Simulation summary

Calculations on orthorhombic Sc2Pd6Pt (Fmmm) with r2SCAN yield a ⟨V_Bader⟩(Sc) of 9.8 Å3, a ⟨V_Bader⟩(Pd) of 17.3 Å3 and a ⟨V_Bader⟩(Pt) of 19.1 Å3.
Calculations on orthorhombic RbMgInO3 (Cmcm) with r2SCAN yield a ⟨V_Bader⟩(Rb) of 22.4 Å3, a ⟨V_Bader⟩(Mg) of 5.0 Å3, a ⟨V_Bader⟩(In) of 12.9 Å3 and a ⟨V_Bader⟩(O) of 15.9 Å3.
Calculations on orthorhombic IrCu5Al6 (Immm) with r2SCAN yield a ⟨V_Bader⟩(Ir) of 29.0 Å3, a ⟨V_Bader⟩(Cu) of 17.2 Å3 and a ⟨V_Bader⟩(Al) of 6.8 Å3.
With r2SCAN, we obtain for orthorhombic Ti6TaIr5 (Cmmm) a ⟨V_Bader⟩(Ti) of 9.2 Å3, a ⟨V_Bader⟩(Ta) of 17.9 Å3 and a ⟨V_Bader⟩(Ir) of 21.7 Å3.
Calculations on tetragonal Na4NpO5 (I4/m) with r²SCAN+U yield a ⟨V_Bader⟩(Na) of 8.1 Å3, a ⟨V_Bader⟩(Np) of 14.4 Å3 and a ⟨V_Bader⟩(O) of 16.4 Å3.
Calculations on orthorhombic AmBrCl (Pnma) with r²SCAN+rVV10 yield a ⟨V_Bader⟩(Am) of 22.4 Å3, a ⟨V_Bader⟩(Br) of 31.3 Å3 and a ⟨V_Bader⟩(Cl) of 24.4 Å3.
Calculations on LaFe2GeP (I4mm) with r2SCAN yield a ⟨V_Bader⟩(La) of 21.1 Å3, a ⟨V_Bader⟩(Fe) of 12.7 Å3, a ⟨V_Bader⟩(Ge) of 20.5 Å3 and a ⟨V_Bader⟩(P) of 19.6 Å3.
With r2SCAN, we obtain for MgPtP (Pmc21) a ⟨V_Bader⟩(Mg) of 6.0 Å3, a ⟨V_Bader⟩(Pt) of 24.2 Å3 and a ⟨V_Bader⟩(P) of 20.9 Å3.
With r²SCAN+rVV10, we obtain for orthorhombic Rb3TlSb2 (Ibam) a ⟨V_Bader⟩(Rb) of 33.9 Å3, a ⟨V_Bader⟩(Tl) of 29.8 Å3 and a ⟨V_Bader⟩(Sb) of 60.7 Å3.
Calculations on Cs4Mn3Cl10 (I4/mmm) with r²SCAN+U+rVV10 yield a ⟨V_Bader⟩(Cs) of 35.8 Å3, a ⟨V_Bader⟩(Mn) of 11.3 Å3 and a ⟨V_Bader⟩(Cl) of 29.9 Å3.
With r2SCAN, we obtain for monoclinic Ni3Pd2Pt3 (C2/m) a ⟨V_Bader⟩(Ni) of 10.7 Å3, a ⟨V_Bader⟩(Pd) of 14.3 Å3 and a ⟨V_Bader⟩(Pt) of 16.5 Å3.
Calculations on tetragonal V5Cr4Ir (P4/mmm) with r2SCAN yield a ⟨V_Bader⟩(V) of 10.9 Å3, a ⟨V_Bader⟩(Cr) of 13.6 Å3 and a ⟨V_Bader⟩(Ir) of 19.4 Å3.
Calculations on triclinic C13H22N2O (P-1) with r²SCAN+rVV10 yield a ⟨V_Bader⟩(C) of 7.5 Å3, a ⟨V_Bader⟩(H) of 6.4 Å3, a ⟨V_Bader⟩(O) of 17.6 Å3 and a ⟨V_Bader⟩(N) of 13.4 Å3.
Calculations on tetragonal KLiMnS2 (I-4m2) with r2SCAN yield a ⟨V_Bader⟩(K) of 22.0 Å3, a ⟨V_Bader⟩(Li) of 3.2 Å3, a ⟨V_Bader⟩(Mn) of 13.8 Å3 and a ⟨V_Bader⟩(S) of 33.7 Å3.
Calculations on La2RhIr3Si4 (P-4m2) with r2SCAN yield a ⟨V_Bader⟩(La) of 19.4 Å3, a ⟨V_Bader⟩(Rh) of 18.8 Å3, a ⟨V_Bader⟩(Ir) of 23.4 Å3 and a ⟨V_Bader⟩(Si) of 12.1 Å3.
Calculations on rhombohedral BaPd2Ag (R-3m) with r2SCAN yield a ⟨V_Bader⟩(Ba) of 28.6 Å3, a ⟨V_Bader⟩(Pd) of 23.6 Å3 and a ⟨V_Bader⟩(Ag) of 23.8 Å3.